DFT results

DFT-PBE run on B20 CoGe [P213] finished: lowest optical-branch frequency at the BZ center (negative for an imaginary mode) = 133.7 cm^-1
PET-OMat-S (machine-learned potential) run on orthorhombic MnPdCoCu5 [Pmm2, orthorhombic] finished: lowest optical-branch frequency at the BZ center (negative for an imaginary mode) = 112.5 cm^-1
MACE-MPA-0 (machine-learned potential) run on tetragonal Sr2ZrRuO6 [I4/m, tetragonal] finished: lowest optical-branch frequency at the BZ center (negative for an imaginary mode) = -44.34 cm^-1
PET-MAD-S 1.6 (machine-learned potential) run on tetragonal WSe3 [P4/ncc, tetragonal] finished: lowest optical-branch frequency at the BZ center (negative for an imaginary mode) = -43.26 cm^-1